Calculated properties

| Formula | Space group | System | Method | Remark | Result | expt. |
|---|---|---|---|---|---|---|
| Al2CS | I-42d, No. 122 | - | PBEsol | - | min. optical phonon freq. at Γ (imag. as negative) 183.6 1/cm; relative permittivity εr (electronic contribution, averaged over directions) 6.695; lattice thermal conductivity (κxx + κyy + κzz)/3 at 300 K 54.76 W m⁻¹ K⁻¹; lattice thermal conductivity perpendicular to the c axis at 300 K 54.30 W m⁻¹ K⁻¹; c-axis phonon thermal conductivity κph at T = 300 K 55.68 W m⁻¹ K⁻¹; average κL at 300 K (isotopically pure) 55.62 W m⁻¹ K⁻¹ | - |
| CaZrTeO6 | P312, No. 149 | - | r2SCAN | - | atomic volume 13.7 A^3/atom | - |
| NaSnAs | P3m1, No. 156 | - | PBEsol | - | min. optical phonon freq. at Γ (imag. as negative) 95.86 1/cm | - |
| InAl5As3P3 | P3m1 | -3% biaxial strain in the (0001) plane | TASK | - | theoretical lowest direct band-gap energy E_dir 2.268 eV | - |
| Sc2GaAlN4 | C2/m | - | r2SCAN | - | theoretical lowest direct band-gap energy E_dir 2.053 eV | - |
| LiCdPTe4 | I-4, No. 82 | -2.4% strain along [110], no Poisson relaxation | HSE06 | without LO-TO splitting | highest optical phonon frequency at Γ 377 1/cm | - |
| HfTaMo2 | Fm-3m, No. 225 | - | SCAN | - | atomic volume 17.0 A^3/atom | - |
| RuRh2Pt | I-4m2, No. 119 | - | HSE06 | - | min. optical phonon freq. at Γ (imag. as negative) 152.4 1/cm | - |
| Bi2O2S | Pnnm, No. 58 | +1% uniaxial deformation along [001] | HSE06 | - | theoretical bandgap energy 1.60 eV | - |
| V4WRu | Cmmm, No. 65 | - | r2SCAN+D3(BJ) | - | density of states N(E) averaged over approximately EF ± 0.2 eV 0.472 states/eV per atom | - |
| Zr3RhAl3Sn2 | P-62m, No. 189 | - | HSE06 | - | density of states N(E) averaged over approximately EF ± 0.2 eV 0.721 states/eV per atom | - |
| Hf2Sn | Cmmm, No. 65 | - | HISS+SOC | - | atomic volume 21.5 A^3/atom | - |
| stannite Cu2ZnSiTe4 | - | +0.75% uniaxial deformation along [110] | r2SCAN | - | a-axis lattice constant 6.000 angstrom; unit-cell parameter c 11.85 angstrom; theoretical density 5.689 g/cm³; mean nearest-neighbour distance 2.572 angstrom; minimum first-shell distance around Zn 2.673 angstrom; d_max from Zn to its first coordination shell 2.682 angstrom | unstrained Cu2ZnSiTe4 (stannite, I-42m): density = 5.77 g/cm³ (300 K, X-ray); unstrained Cu2ZnSiTe4 (tetragonal, I-42m): a = 5.98, c = 11.78 Å |
| YV2Ga2 | I4/mmm, No. 139 | P = 10 GPa | HISS | without LO-TO splitting | highest optical phonon frequency at Γ 304 1/cm | - |
| MgY2Ag | Fm-3m, No. 225 | - | r2SCAN | - | elastic modulus C44 32.74 GPa; Poisson's ratio (Voigt–Reuss–Hill average) 0.318; speed of sound (longitudinal, polycrystalline) 4.122 km/s; transverse elastic wave velocity in the polycrystal 2.129 km/s; elastic Debye temperature θD 240.8 K | - |
| Pt5SnSb | P4/mmm, No. 123 | - | r2SCAN+SOC | - | atomic volume 17.6 A^3/atom | - |